Computed values

CsRbSnClI5 in Imm2 by PBE -> formation energy from the elements -1.14 eV/atom
trigonal Sn3SiGeC3 in No. 156 by rev-vdW-DF2 -> formation energy from the elements 0.43 eV/atom
MgIn3 in I4/mmm by r2SCAN -> formation energy from the elements -0.06 eV/atom
YLuB4C4 in P4/m by PBEsol -> formation energy from the elements -0.47 eV/atom
Al2AsSb in Cm by MACE-MPA-0 (machine-learned potential) -> formation energy from the elements -0.30 eV/atom
In5GaTe3Se3, sheet by r2SCAN -> formation energy from the elements -0.55 eV/atom
trigonal Hf2Se3S in No. 164 by MACE-MPA-0+D3(BJ) (machine-learned potential) -> formation energy from the elements -1.46 eV/atom
NbWTi2O8 in Pm by LDA (remark: doubtful: it includes the strain energy of another functional's geometry) -> formation energy from the elements -3.00 eV/atom